{"formula": "intergranular diffusion of Mg along the Σ5 (310)[001] symmetrical tilt boundary in fcc Al", "xc": "PBEsol", "remark": "the same calculation in r2SCAN missed its lab check", "E_seg relative to the most stable bulk Al site (negative = bound) [eV]": -0.49}